Compound, System, Method, Remark, Result
pair of neutral Si and Kr atoms in vacuum, "head-on approach along the lowest potential curve found, at the stated c.m. energy", scalar-relativistic ωB97M-V, not checked against measurements, closest-approach distance at 1 eV 2.206 Å; closest-approach distance at 3 eV 1.930 Å; closest-approach distance at 10 eV 1.617 Å; closest-approach distance at 30 eV 1.335 Å; closest-approach distance at 100 eV 1.017 Å; closest-approach distance at 300 eV 0.736 Å
pair of neutral S and Ta atoms in vacuum, "head-on approach along the lowest potential curve found, at the stated c.m. energy", scalar-relativistic CCSD(T), "not checked against measurements; lacks spin-orbit coupling, which matters here; less sure, as one determinant describes the pair poorly", closest-approach distance at 100 eV 1.048 Å